{"formula": "monoclinic La₂SeSPo", "sg": "Cm, monoclinic", "xc": "Hartree-Fock", "remark": "doubtful: it includes the strain energy of another functional's geometry", "formation energy referenced to the P3̄m1 phases of La₂S₂Po and La₂Se₂Po [meV/atom]": 13.70}